[PET-MAD-S 1.6 (machine-learned potential)] InSe, sheet, +1% biaxial strain in its plane: strain-induced change in total energy = 1.479 meV atom⁻¹, avg. in-plane σ2D (tension > 0) = 0.661 N/m